First-principles data

Q: What does r²SCAN give for mode I cleavage on (112̄0) in hexagonal Mg (space group P6₃/mmc) (cut between atomic planes 1.59 Å apart)?
A: The unrelaxed E_sep (opening δ = 1.4 Å) is 0.951 J m⁻², the unrelaxed E_sep (opening δ = 1.9 Å) is 1.231 J m⁻², the unrelaxed E_sep (opening δ = 2.6 Å) is 1.468 J m⁻², the unrelaxed E_sep (opening δ = 3.6 Å) is 1.618 J m⁻² and the unrelaxed cleavage energy at full separation is 1.697 J m⁻².